First-principles data

With LAK on r2SCAN geometries, we obtain for an H atom (of a hydroxyl; nearest O at 0.974 and 1.99 Å; its O has Ga at 2.00 Å (which has 5 O), Zn at 2.04 Å (4 O), In at 2.35 Å (6 O)) at interstitial H (charge +1; as a hydroxyl; nearest metals Ga at 2.4 Å, In at 2.5 Å, Zn at 2.6 Å, Zn at 2.7 Å and In at 3.2 Å) in In-Ga-Zn oxide (amorphous, 2:1:3 metal atomic ratio) (remark: such values missed their lab check, which had only other elements; a learned potential made the glass; includes a lasting rearrangement of the glass) a C_Q(²H) of 0.271 MHz and a quadrupole asymmetry parameter η of 0.04.
Calculations on an H atom (of a hydroxyl; nearest O at 0.966 and 2.57 Å; its O has Ga at 1.96 Å (which has 5 O), Ga at 1.97 Å (6 O), Ga at 2.33 Å (5 O)) at interstitial H (charge -1; as a hydroxyl; nearest metals Ga at 2.5 Å, Ga at 2.6 Å, Ga at 2.9 Å, Ga at 3.2 Å and Ga at 3.2 Å) in a-Ga$_2$O$_3$ with LAK on r2SCAN geometries (remark: such values missed their lab check, which had only other elements; a learned potential made the glass; it may ionize in a larger cell; metals trap two of the electrons) yield a C_Q(²H) of 0.296 MHz and a quadrupole asymmetry parameter η of 0.05.
With HSE06 on r2SCAN geometries, we obtain for an H atom (neighbours Ga at 1.58 Å (which has 3 O); nearest O at 2.62 and 2.67 Å; H at 2.23 Å) at an O vacancy holding two H (charge 0; as two H on metals; the missing O was bonded to 3 Ga; nearest metals Ga at 1.9 Å, Ga at 2.0 Å, Ga at 2.1 Å, Ga at 3.7 Å and Ga at 3.9 Å) in amorphous InGaO_x (In/Ga = 1/5) (remark: such values missed their lab check, which had only other elements; a learned potential made the glass) a C_Q(²H) of 0.072 MHz and a quadrupole asymmetry parameter η of 0.13.
With LAK on r2SCAN geometries, we obtain for an H atom (neighbours In at 1.94 Å (which has 5 O), In at 1.99 Å (5 O); nearest O at 2.60 and 2.74 Å) at interstitial H (charge -1; as H on metal; nearest metals In at 1.9 Å, In at 2.0 Å, In at 2.9 Å, In at 3.1 Å and In at 3.3 Å) in amorphous InZnO_x (In/Zn = 5/1) (remark: such values missed their lab check, which had only other elements; a learned potential made the glass; usually not the lowest form at this charge; includes a lasting rearrangement of the glass) a C_Q(²H) of 0.046 MHz and a quadrupole asymmetry parameter η of 0.30.
With HSE06 on r2SCAN geometries, we obtain for an H atom (of a hydroxyl; nearest O at 1.002 and 1.65 Å; its O has Ga at 1.83 Å (which has 4 O), Zn at 1.97 Å (5 O)) at interstitial H (charge -1; as a hydroxyl; nearest metals Ga at 2.4 Å, Zn at 2.4 Å, In at 2.5 Å, In at 2.8 Å and Ga at 3.3 Å) in amorphous InGaZnO$_4$ generated with a cooling rate of 3 K/ps (remark: such values missed their lab check, which had only other elements; a learned potential made the glass; it may ionize in a larger cell; metals trap two of the electrons, and in HSE06 such forms are almost never as stable as charge +1; includes a lasting rearrangement of the glass) a C_Q(²H) of 0.185 MHz and a quadrupole asymmetry parameter η of 0.13.
With r²SCAN, we obtain for an H atom (of a hydroxyl; nearest O at 0.971 and 2.17 Å; its O has Ga at 1.87 Å (which has 4 O), Zn at 2.16 Å (5 O)) at interstitial H (charge -1; as a hydroxyl; nearest metals Ga at 2.3 Å, Zn at 2.6 Å, Zn at 2.7 Å, Ga at 2.7 Å and Ga at 3.4 Å) in amorphous GaZnO_x (Ga/Zn = 1/5) (remark: such values missed their lab check, which had only other elements; a learned potential made the glass; metals trap two of the electrons, and in HSE06 such forms are almost never as stable as charge +1) a C_Q(²H) of 0.283 MHz and a quadrupole asymmetry parameter η of 0.05.
Calculations on an H atom (neighbours In at 1.73 Å (which has 3 O), In at 2.20 Å (4 O); nearest O at 2.39 and 2.71 Å) at an O vacancy holding one H (charge +1; as H on metal; the missing O was bonded to 2 In and 2 Zn; nearest metals Zn at 2.0 Å, In at 2.1 Å, In at 2.1 Å, Ga at 3.7 Å and Ga at 3.7 Å) in amorphous In-Ga-Zn oxide (In:Ga:Zn = 5:1:6) with HSE06 on r2SCAN geometries (remark: such values missed their lab check, which had only other elements; a learned potential made the glass; includes a lasting rearrangement of the glass) yield a C_Q(²H) of 0.067 MHz and a quadrupole asymmetry parameter η of 0.32.
With r²SCAN, we obtain for an H atom (of a hydroxyl; nearest O at 1.000 and 1.67 Å; its O has Ga at 2.00 Å (which has 5 O), In at 2.13 Å (5 O), In at 2.47 Å (5 O)) at interstitial H (charge +1; as a hydroxyl; nearest metals Zn at 2.5 Å, Ga at 2.5 Å, Zn at 2.5 Å, In at 2.7 Å and In at 2.7 Å) in In-Ga-Zn oxide (amorphous, 2:1:2 metal atomic ratio) (remark: such values missed their lab check, which had only other elements; a learned potential made the glass; includes a lasting rearrangement of the glass) a C_Q(²H) of 0.194 MHz and a quadrupole asymmetry parameter η of 0.05.
Calculations on an H atom (neighbours Zn at 1.74 Å (which has 3 O), In at 2.04 Å (4 O); nearest O at 2.87 and 2.98 Å; H at 2.18 Å) at an O vacancy holding two H (charge +2; as one H on metal and a hydroxyl; the missing O was bonded to 1 In and 2 Zn; nearest metals Zn at 1.7 Å, In at 2.1 Å, Zn at 2.5 Å, In at 3.4 Å and In at 3.5 Å) in amorphous InZnO_x (In/Zn = 2/1) with LAK on r2SCAN geometries (remark: such values missed their lab check, which had only other elements; a learned potential made the glass) yield a C_Q(²H) of 0.058 MHz and a quadrupole asymmetry parameter η of 0.06.
With r²SCAN, we obtain for an H atom (neighbours Ga at 1.59 Å (which has 3 O), In at 1.95 Å (5 O); nearest O at 2.66 and 2.66 Å) at an O vacancy holding one H (charge -1; as H on metal; the missing O was bonded to 1 In and 2 Ga; nearest metals Ga at 1.9 Å, In at 2.0 Å, Ga at 2.5 Å, Zn at 2.7 Å and In at 3.1 Å) in amorphous In-Ga-Zn oxide (In:Ga:Zn = 1:2:1) (remark: such values missed their lab check, which had only other elements; a learned potential made the glass; metals trap two of the electrons, and in HSE06 such forms are almost never as stable as charge +1; includes a lasting rearrangement of the glass) a C_Q(²H) of 0.087 MHz and a quadrupole asymmetry parameter η of 0.18.
With r²SCAN, we obtain for an H atom (neighbours Ga at 1.61 Å (which has 4 O); nearest O at 2.50 and 2.56 Å) at an O vacancy with one H 2.1 Å away (charge -1; as H on metal; the missing O was bonded to 3 Ga; the metals nearest to the vacant site are Ga at 1.5 Å, Ga at 1.6 Å, Ga at 2.1 Å, Ga at 3.2 Å and Zn at 3.3 Å) in amorphous GaZnO_x (Ga/Zn = 5/1) (remark: such values missed their lab check, which had only other elements; a learned potential made the glass; metals trap two of the electrons) a C_Q(²H) of 0.061 MHz and a quadrupole asymmetry parameter η of 0.24.
With HSE06 on r2SCAN geometries, we obtain for an H atom (neighbours In at 1.81 Å (which has 5 O), Zn at 1.82 Å (3 O); nearest O at 2.45 and 2.52 Å) at an O vacancy with one H 2.2 Å away (charge -1; as H on metal; the missing O was bonded to 2 In and 1 Zn; the metals nearest to the vacant site are In at 1.6 Å, Zn at 1.7 Å, In at 2.4 Å, Ga at 3.3 Å and In at 3.5 Å) in In-Ga-Zn oxide (amorphous, 3:1:1 metal atomic ratio) (remark: such values missed their lab check, which had only other elements; a learned potential made the glass; it may ionize in a larger cell; metals trap two of the electrons, and in HSE06 such forms are almost never as stable as charge +1) a C_Q(²H) of 0.043 MHz and a quadrupole asymmetry parameter η of 0.66.